First-principles data

Compound & Symmetry & Case & Method & Remark & Result \\
\hline
zinc-blende AsIn & F-43m & Zn_In, defect charge -1, concentration 1e20 cm⁻³, carrier-phonon scattering not included & PBEsol (partly with r2SCAN force constants) + T-matrix and Boltzmann transport & the same calculation in r2SCAN missed its lab check on dopants that give free carriers; the defect's scattering is probably a little low; the change in the bonds probably reaches beyond the atoms calculated; the host's gap nearly or wholly closes in this functional & thermal conductivity (lattice part, 200 K) 27.3 W m⁻¹ K⁻¹; thermal conductivity (lattice part, 400 K) 12.4 W m⁻¹ K⁻¹; thermal conductivity (lattice part, 600 K) 7.62 W m⁻¹ K⁻¹ \\
Ni_Co substitution at the Σ11 (113)[1-10] STGB in CaF2-type CoSi2 & - & boundary loaded with 1.07 solute atoms per nm² & r²SCAN & not checked against measurements; the solute's site lies off the boundary plane & segregation energy at the most favourable site relative to the corresponding bulk CoSi2 site, negative if bound 0.12 eV \\
V_O in amorphous Ga-Zn-O (Ga:Zn = 1:1 at. ratio) & - & S2 (162-atom structural model) & HSE06 (relaxed in HSE06) & a learned potential made the glass; not checked against measurements; corrected for the glass's own relaxation & effective long-range hopping barrier with the deepest site as energy zero, charge +2 1.82 eV \\
CH3NC(CH3)NCH* on Ru(0001) & - & - & rev-vdW-DF2 & - & total net Bader charge summed over the adsorbate atoms -0.56 e; adsorption-induced work function change at a coverage of one adsorbate per 1.02 nm² -1.45 eV; largest harmonic frequency of the adsorbed species 3060 1/cm \\
Al & Fm-3m & under a constant hydrostatic tension of 2 GPa, in shear on (111) along [11-2], other stresses relaxed, stress and strain counted from the hydrostatic state & r²SCAN & past the first instability in r2SCAN & frequency of the softest non-translational phonon mode in a small supercell under 17.5% shear strain (negative values denote imaginary modes) -1.61 THz \\
gaseous InMe2(dmae) & - & name: (2-dimethylaminoethoxo)dimethylindium & ωB97X-D3(BJ) & - & largest C–In–O bond angle 113 °; ∠N–In–O 81 ° \\
Mo & Im-3m & Be on Mo's site & RPBE & the same calculation in PBEsol missed its lab check & isotropic elastic dipole (positive for lattice expansion) -7.9 eV \\
OH* on O-precovered Ir(111), 9.7 O nm⁻² & - & cell cross-section 1.03 nm^2 & rev-vdW-DF2 & this method missed its lab check on clean surfaces; the layer rearranges into a higher form than its reference, and a lower one may exist; the search may have missed a lower arrangement of the layer & formation energy with H2O(g) and H2(g) as reference states 0.70 eV; change in adsorption energy relative to the clean surface (positive = weaker binding) 0.50 eV \\
interstitial H near the interface of amorphous HfO2 on amorphous SiO2 & - & 3.8 Å into the amorphous HfO2 from interface 1, bonded to 1 O at charge +1, bonded to 3 Hf at charge -1 & r²SCAN & one site in one model; shallow levels aren't counted & stable charge state at the VBM of amorphous HfO2 1 e; stable charge q with the Fermi energy at the amorphous HfO2 conduction-band edge -1 e \\
gaseous Fe(MeCp)2 & - & - & PBE0-D3(BJ) & - & closest Fe-C separation between the central atom and its ligands 2.030 Å; longest center-to-ligand Fe-C distance 2.039 Å; IAO partial charge of the central Fe atom 0.79 e; q(Fe) of the central atom from Bader analysis 0.78 e \\
the reaction SiH2I* → SiHI* + H* on Si-terminated NiSi2(111) & - & - & optB88-vdW//rev-vdW-DF2 & not checked against measurements & ΔE_rxn (species adsorbed separately) 0.17 eV \\
w-AlN & - & Ta_i & DD-RSH-CAM & a lower state may be missing; the guest may have taken a host atom's site; spin-orbit coupling matters here, and is left out; less sure for a partly filled d or f shell; an unsure finite-size correction; a charge may not be stable; this method missed its lab check & (5+/4+) CTL above the VBM 2.07 eV; (5+/4+) CTL below the CBM 4.32 eV \\
amorphous In-Ga-Zn-O (In:Ga:Zn = 3:1:1) & - & O atom (bonded to 4 In; 2.66 Å from the defect) at interstitial H (charge -1; as H on metal; nearest metals In at 1.8 Å, In at 2.2 Å, Ga at 2.6 Å, In at 2.8 Å and In at 3.4 Å) & HSE06 on r2SCAN geometries & such values missed their lab check; a learned potential made the glass; usually not the lowest form at this charge; includes a lasting rearrangement of the glass & ¹⁷O QCC (C_Q) 3.44 MHz \\
freestanding (010)-oriented Hf0.5Zr0.5O2 thin film 6 cation layers thick, cut from the ferroelectric orthorhombic Pca2_1 phase & - & c as the polar axis, Hf layers alternating with Zr layers, each surface carrying 1 adsorbed NH3 per 27 Å² & PBEsol on r2SCAN+rVV10 geometries & not checked against measurements & surface energy (mean of both faces, relative to the crystal and free NH3 at 0 K) 0.88 J/m^2; excess energy over the bulk monoclinic (P21/c) polymorph and free NH3 molecules at 0 K 299.6 meV per cation; bulk energy of the parent phase with respect to monoclinic P21/c bulk 55.2 meV per cation; ΔE per adsorbed NH3 with respect to the clean film (negative when adsorption is favored) -1.526 eV \\
the gas-phase ligand exchange AlF3 + AlCl3 → AlClF2 + AlCl2F & - & - & collision-limit rate theory on ωB97M-V//ωB97X-D3(BJ) & not checked against measurements; no saddle was found, and the real rate may be far lower; the pair may be trapped as a complex & decadic logarithm of an upper limit on the reaction rate constant in cm³ per molecule per second at 100 °C in the high-pressure limit -9.5; decadic logarithm of an upper limit on the reaction rate constant in cm³ per molecule per second at 200 °C in the high-pressure limit -9.5; decadic logarithm of an upper limit on the reaction rate constant in cm³ per molecule per second at 300 °C in the high-pressure limit -9.5; decadic logarithm of an upper limit on the reaction rate constant in cm³ per molecule per second at 400 °C in the high-pressure limit -9.4 \\
bixbyite In2O3 & - & Cu_i, in the q = +1 charge state & GGA-PBEsol & - & Cu–O distance to the 3 nearest O neighbors 2.15 Å; shortest Cu–In interatomic distance 2.45 Å; 4th to 6th shortest Cu–O interatomic distance 2.47 Å; interatomic distance r between Cu and its 2nd–4th closest In atoms 2.61 Å \\
normal-density amorphous SiO2 generated by bond switching & - & one CH4 molecule, at the minimum-energy site of one simulation cell, centre 3.25 Å from the closest atom of the guest-free glass, closest contact H···O = 2.41 Å & PBE0-D3(BJ) on r2SCAN+rVV10 geometries & not checked against measurements; the glass is a bond-switching model & solution energy (relative to the free gas, negative if bound) -0.31 eV \\
hydroxylated alpha-phase Al2O3 (0001) with 15.3 × 10¹⁴ bridging OH groups per cm² & - & In atom (bonded to 3 C, and to O of the surface) of intact adsorbed InEt3, surface coverage 0.73 nm⁻² & r2SCAN+rVV10 & - & shortest In–C bond 2.21 Å; distance from In to its farthest bonded C neighbor 2.22 Å; bond length between adsorbate In and surface O 2.34 Å; perpendicular height above the outermost heavy atom of the adsorbate-free substrate 2.4 Å \\
low-density amorphous InGaZnO4 (4.75 g/cm³) & - & In atom (bonded to 5 O; 2.58 Å from the defect) at interstitial H (charge +1; as a hydroxyl; nearest metals In at 2.6 Å, In at 2.6 Å, Zn at 2.8 Å, In at 2.8 Å and Zn at 3.0 Å) & LAK on r2SCAN geometries & such values missed their lab check, which had only other elements; a learned potential made the glass & QCC C_Q for In-115 -175 MHz \\
Zr(CH3NCH2)(N(CH3)2)2Cp adsorbed on Si-terminated ZrSi2(021) (axes c < a < b) & - & - & rev-vdW-DF2 & - & total net Bader charge summed over the adsorbate atoms -1.07 e; adsorption-induced work function change at a coverage of one adsorbate per 1.53 nm² -1.51 eV; largest harmonic frequency of the adsorbed species 3163 1/cm \\
the reaction MoCl4* + Si* → MoCl3* + SiCl* on Si-terminated Mo3Si(110) & - & - & optB88-vdW//rev-vdW-DF2 & the same calculation in rev-vdW-DF2 missed its lab check & ΔE‡ from the separately adsorbed reactants 0.57 eV \\
W(110)/m-HfO2(010)/W(110) (+5.6 O/nm²) & - & interstitial O (3.5 Å into the electrode from the electrode's outer plane; nearest its centre are O at 0.0 Å, W at 2.0 Å and W at 2.0 Å) in a stack & PBEsol on r2SCAN geometries & atoms' shifts narrowly missed their lab check; one small model of the interface & change in initial-state W 4f binding energy caused by the defect at one atom 3.3 Å from its centre -0.01 eV; initial-state ΔBE(W 4f) due to the defect (avg. of 3 atoms, 3.4 Å from defect center) 0.01 eV; defect-induced initial-state W 4f binding-energy shift averaged over 3 atoms 3.7 Å from the defect center (lower-valued of 2 site types at that distance) -0.01 eV; defect-induced W 4f XPS binding energy shift in the initial-state approximation for the one atom of the higher-valued of 2 types located 3.7 Å from the center of the defect 0.04 eV; initial-state ΔBE(W 4f) due to the defect (avg. of 2 atoms, 3.8 Å from defect center) 0.00 eV \\
Si27C18O45H54 model of porous organosilicate glass (SiCOH) with two methyls for every three silicon atoms & - & reaction Si-O + HF → Si-F + H-O of one molecule with one Si-O bond, scissile bond of 1.62 Å chosen to give a low-energy transition structure, attacked Si center bearing 3 O and 1 C, departing O 2-fold coordinated by Si with a bond angle of 136° & rev-vdW-DF2 on r2SCAN+rVV10 geometries & the same calculation in r2SCAN+rVV10 missed its lab check on reaction energies; the glass is a bond-switching model & product-state energy with the free molecule plus empty glass as the zero of energy (negative = more stable) -0.20 eV \\
Si3N4(0001) (β phase, NH2: 6.0 nm⁻², NH: 6.0 nm⁻²) & - & C atom (in C4H10Al; bonded to 2 H, C and Al; one of 2 alike) of the adsorbed product of the step N-H* + AlEt3 → N-AlEt2* + C2H6, surface coverage 0.67 nm⁻² & PBEsol ΔSCF on r2SCAN+rVV10 geometries & its lab check passed, but had no case like this; the product may have lower forms & C 1s XPS binding energy referred to the vacuum level of the surface before adsorption and calibrated to a single measured peak 286.95 eV \\